Simulation summary

amorphous Ga-Zn oxide (Ga:Zn = 5:1), O atom (bonded to 3 Ga; 3.75 Å from the defect) at an O vacancy holding one H (charge -1; as H on metal; the missing O was bonded to 2 Ga and 1 Zn; nearest metals Ga at 1.4 Å, Ga at 1.8 Å, Zn at 2.8 Å, Ga at 3.2 Å and Ga at 3.3 Å) / LAK on r²SCAN geometries (remark: such values missed their lab check; a learned potential made the glass; metals trap two of the electrons) / C_Q(¹⁷O): 6.20 MHz
amorphous In-Ga-Zn oxide (In:Ga:Zn = 2:3:1), O atom (bonded to 1 In, 2 Ga and 1 Zn; 2.51 Å from the defect) at an O vacancy (charge +2; the missing O was bonded to 2 In, 1 Ga and 1 Zn; nearest metals In at 2.3 Å, Zn at 2.3 Å, In at 2.9 Å, Ga at 2.9 Å and Ga at 3.4 Å) / HSE06 on r²SCAN geometries (remark: such values missed their lab check; a learned potential made the glass) / C_Q(¹⁷O): 2.17 MHz
amorphous indium gallium oxide with an atomic In:Ga ratio of 1:2, O atom (bonded to 1 In and 2 Ga at 1.79 to 2.12 Å), undefected host, quenched structure no. 7 / r2SCAN (remark: such values missed their lab check; a learned potential made the glass) / C_Q(¹⁷O): 4.98 MHz / quadrupolar asymmetry parameter ηQ: 0.21
amorphous indium gallium oxide with an atomic In:Ga ratio of 1:1, O atom (of a hydroxyl; neighbours Ga at 2.09 Å (which has 4 O), In at 2.40 Å (6 O), In at 2.40 Å (6 O); H at 0.973 Å; 0.97 Å from the defect) at interstitial H (charge -1; as a hydroxyl; nearest metals Ga at 2.6 Å, In at 2.6 Å, In at 2.6 Å, Ga at 3.1 Å and In at 3.2 Å) / HSE06 on r²SCAN geometries (remark: such values missed their lab check; a learned potential made the glass; it may ionize in a larger cell; metals trap two of the electrons, and in HSE06 such forms are almost never as stable as charge +1; includes a lasting rearrangement of the glass) / C_Q(¹⁷O): -6.12 MHz / quadrupolar asymmetry parameter ηQ: 0.21
amorphous indium gallium oxide with an atomic In:Ga ratio of 2:1, O atom (bonded to 1 In and 2 Ga at 1.85 to 2.08 Å), undefected host, quenched structure no. 5 / r2SCAN (remark: such values missed their lab check; a learned potential made the glass) / C_Q(¹⁷O): 4.39 MHz / quadrupolar asymmetry parameter ηQ: 0.51
Ga₂O₃ in the amorphous state, O atom (bonded to 3 Ga; 3.15 Å from the defect) at an O vacancy holding one H (charge +1; as H on metal; the missing O was bonded to 3 Ga; nearest metals Ga at 1.9 Å, Ga at 2.2 Å, Ga at 2.2 Å, Ga at 3.2 Å and Ga at 3.4 Å) / r2SCAN (remark: such values missed their lab check; a learned potential made the glass) / C_Q(¹⁷O): 5.95 MHz / quadrupolar asymmetry parameter ηQ: 0.51
amorphous indium gallium oxide with an atomic In:Ga ratio of 3:1, O atom (bonded to 2 In and 1 Ga; 3.99 Å from the defect) at interstitial H (charge -1; as a hydroxyl; nearest metals In at 2.5 Å, Ga at 2.7 Å, In at 2.8 Å, In at 2.8 Å and In at 3.1 Å) / HSE06 on r²SCAN geometries (remark: such values missed their lab check; a learned potential made the glass; metals trap two of the electrons, and in HSE06 such forms are almost never as stable as charge +1) / C_Q(¹⁷O): 4.63 MHz
amorphous indium zinc oxide with an atomic In:Zn ratio of 1:3, O atom (bonded to 1 In and 3 Zn; 3.92 Å from the defect) at interstitial H (charge +1; as a hydroxyl; nearest metals Zn at 2.3 Å, Zn at 2.5 Å, Zn at 2.5 Å, Zn at 2.5 Å and In at 2.6 Å) / LAK on r²SCAN geometries (remark: such values missed their lab check; a learned potential made the glass) / C_Q(¹⁷O): -2.61 MHz
amorphous Ga-Zn oxide (Ga:Zn = 1:5), O atom (bonded to 2 Ga and 2 Zn; 2.91 Å from the defect) at an O vacancy holding one H (charge +1; as H on metal; the missing O was bonded to 1 Ga and 2 Zn; nearest metals Ga at 1.8 Å, Zn at 1.9 Å, Zn at 2.4 Å, Zn at 3.3 Å and Zn at 3.6 Å) / LAK on r²SCAN geometries (remark: such values missed their lab check; a learned potential made the glass) / C_Q(¹⁷O): -2.31 MHz
InGaZnO₄ in the amorphous state, O atom (bonded to 1 In, 2 Ga and 1 Zn; 2.65 Å from the defect) at an O vacancy holding one H (charge -1; as H on metal; the missing O was bonded to 2 In and 1 Zn; nearest metals In at 1.8 Å, In at 1.9 Å, Zn at 2.2 Å, Ga at 2.8 Å and Ga at 3.0 Å) / r2SCAN (remark: such values missed their lab check; a learned potential made the glass; the structure isn't a minimum in HSE06; it may ionize in a larger cell; metals trap two of the electrons, and in HSE06 such forms are almost never as stable as charge +1) / C_Q(¹⁷O): -1.94 MHz / quadrupolar asymmetry parameter ηQ: 0.46
amorphous gallium zinc oxide with an atomic Ga:Zn ratio of 1:1, O atom (bonded to 1 Ga and 2 Zn at 1.81 to 1.98 Å) (the higher in coupling of 2 such), undefected host, quenched structure no. 5 / HSE06 on r²SCAN geometries (remark: such values missed their lab check; a learned potential made the glass) / C_Q(¹⁷O): 5.43 MHz
a-In–Ga–Zn–O with cation ratio In:Ga:Zn = 2:1:2, O atom (bonded to 1 In and 2 Ga at 1.86 to 2.12 Å), undefected host, quenched structure no. 6 / r2SCAN (remark: such values missed their lab check; a learned potential made the glass) / C_Q(¹⁷O): 4.30 MHz / quadrupolar asymmetry parameter ηQ: 0.64
a-In–Ga–Zn–O with cation ratio In:Ga:Zn = 4:1:1, O atom (bonded to 3 In and 1 Zn at 1.99 to 2.17 Å), undefected host, quenched structure no. 5 / HSE06 on r²SCAN geometries (remark: such values missed their lab check; a learned potential made the glass) / C_Q(¹⁷O): -1.44 MHz
a-In–Ga–Zn–O with cation ratio In:Ga:Zn = 10:1:1, O atom (bonded to 3 In and 1 Zn; 3.17 Å from the defect) at an O vacancy (charge +2; the missing O was bonded to 2 In and 1 Zn; nearest metals Zn at 2.2 Å, In at 2.3 Å, In at 2.9 Å, Ga at 3.0 Å and In at 3.6 Å) / HSE06 on r²SCAN geometries (remark: such values missed their lab check; a learned potential made the glass) / C_Q(¹⁷O): -3.53 MHz
a-In–Ga–Zn–O with cation ratio In:Ga:Zn = 1:1:2, O atom (neighbours Zn at 1.91 Å (which has 3 O), Ga at 1.92 Å (4 O), In at 2.22 Å (6 O), Zn at 2.30 Å (3 O); 2.72 Å from the defect) at an O vacancy holding one H (charge -1; as H on metal; the missing O was bonded to 1 In and 3 Zn; nearest metals Zn at 1.7 Å, In at 1.8 Å, Zn at 2.2 Å, Zn at 2.5 Å and Zn at 3.5 Å) / HSE06 on r²SCAN geometries (remark: such values missed their lab check; a learned potential made the glass; it may ionize in a larger cell; metals trap two of the electrons, and in HSE06 such forms are almost never as stable as charge +1) / C_Q(¹⁷O): 3.59 MHz / quadrupolar asymmetry parameter ηQ: 0.37
amorphous gallium zinc oxide with an atomic Ga:Zn ratio of 2:1, O atom (bonded to 3 Ga; 2.95 Å from the defect) at interstitial H (charge +1; as a hydroxyl; nearest metals Zn at 2.3 Å, Ga at 2.4 Å, Ga at 2.9 Å, Zn at 3.0 Å and Ga at 3.1 Å) / r2SCAN (remark: such values missed their lab check; a learned potential made the glass; includes a lasting rearrangement of the glass) / C_Q(¹⁷O): 6.18 MHz / quadrupolar asymmetry parameter ηQ: 0.33
amorphous indium zinc oxide with an atomic In:Zn ratio of 2:1, O atom (bonded to 2 In and 2 Zn at 1.98 to 2.27 Å), undefected host, quenched structure no. 4 / HSE06 on r²SCAN geometries (remark: such values missed their lab check; a learned potential made the glass; the sign means little, as η is near 1) / C_Q(¹⁷O): -2.77 MHz
a-In–Ga–Zn–O with cation ratio In:Ga:Zn = 1:3:6, O atom (bonded to 2 Ga and 1 Zn; 2.84 Å from the defect) at an O vacancy holding one H (charge -1; as H on metal; the missing O was bonded to 1 Ga and 3 Zn; nearest metals Ga at 1.8 Å, Zn at 2.0 Å, Zn at 2.0 Å, Zn at 2.6 Å and In at 3.3 Å) / HSE06 on r²SCAN geometries (remark: such values missed their lab check; a learned potential made the glass; it may ionize in a larger cell; metals trap two of the electrons, and in HSE06 such forms are almost never as stable as charge +1) / C_Q(¹⁷O): 4.46 MHz
amorphous In-Zn oxide (In:Zn = 1:5), O atom (bonded to 3 In and 1 Zn; 3.26 Å from the defect) at an O vacancy holding one H (charge +1; as H on metal; the missing O was bonded to 1 In and 3 Zn; nearest metals In at 2.0 Å, Zn at 2.1 Å, Zn at 2.3 Å, Zn at 3.1 Å and Zn at 3.2 Å) / LAK on r²SCAN geometries (remark: such values missed their lab check; a learned potential made the glass) / C_Q(¹⁷O): 1.97 MHz
amorphous In-Ga-Zn oxide (In:Ga:Zn = 3:2:1), O atom (bonded to 4 In; 3.46 Å from the defect) at an O vacancy (charge +2; the missing O was bonded to 4 In; nearest metals In at 2.2 Å, In at 2.4 Å, In at 2.5 Å, In at 2.5 Å and In at 3.0 Å) / HSE06 on r²SCAN geometries (remark: such values missed their lab check; a learned potential made the glass) / C_Q(¹⁷O): -2.51 MHz
In₂O₃ in the amorphous state, O atom (bonded to 4 In; 3.31 Å from the defect) at interstitial H (charge -1; as a hydroxyl; nearest metals In at 2.5 Å, In at 2.6 Å, In at 2.6 Å, In at 2.7 Å and In at 3.0 Å) / LAK on r²SCAN geometries (remark: such values missed their lab check; a learned potential made the glass; it may ionize in a larger cell; metals trap two of the electrons, and in HSE06 such forms are almost never as stable as charge +1; includes a lasting rearrangement of the glass) / C_Q(¹⁷O): 2.79 MHz
amorphous In-Zn oxide (In:Zn = 5:1), O atom (bonded to 4 In; 2.51 Å from the defect) at interstitial H (charge +1; as a hydroxyl; nearest metals In at 2.6 Å, In at 2.6 Å, In at 2.6 Å, In at 2.8 Å and Zn at 2.8 Å) / LAK on r²SCAN geometries (remark: such values missed their lab check; a learned potential made the glass; includes a lasting rearrangement of the glass; the sign means little, as η is near 1) / C_Q(¹⁷O): 1.25 MHz
amorphous indium zinc oxide with an atomic In:Zn ratio of 1:1, O atom (bonded to 3 In and 1 Zn; 3.99 Å from the defect) at interstitial H (charge +1; as a hydroxyl; nearest metals Zn at 2.5 Å, In at 2.6 Å, In at 2.6 Å, In at 2.7 Å and In at 3.1 Å) / HSE06 on r²SCAN geometries (remark: such values missed their lab check; a learned potential made the glass; includes a lasting rearrangement of the glass) / C_Q(¹⁷O): 2.30 MHz
a-In–Ga–Zn–O with cation ratio In:Ga:Zn = 2:1:3, O atom (bonded to 4 Zn; 2.64 Å from the defect) at interstitial H (charge -1; as H on metal; nearest metals Zn at 1.7 Å, Zn at 1.8 Å, Zn at 1.9 Å, Ga at 3.5 Å and In at 3.5 Å) / LAK on r²SCAN geometries (remark: such values missed their lab check; a learned potential made the glass; usually not the lowest form at this charge; includes a lasting rearrangement of the glass) / C_Q(¹⁷O): 2.04 MHz